Compound; Symmetry; Case; Theory; First inflection of the S K edge with a whole hole [eV]; First peak of the S K edge with a whole hole [eV]; Cross-section at the first peak of the S K edge with a whole hole [Mb]; Tallest peak of the S K edge with a whole hole [eV]
orthorhombic (SF3)(BF4); Pnma, No. 62; element: S, hole: whole; r²SCAN, with a whole hole; 2477.7; 2478.2; 1.369; 2478.2
orthorhombic SOF2; Pmn21, No. 31; element: S, hole: whole; r²SCAN, with a whole hole; 2476.6; 2477.2; 0.738; 2477.2